Calculated properties

Compound, Symmetry, Theory, Result
Cs2CdFe3F12, C2/m, r2SCAN+U, E_f -2.7 eV/atom
ScIr2Si4, Pnma, r²SCAN, shortest Ir–Si distance 2.42 Å; shortest Sc–Si distance 2.75 Å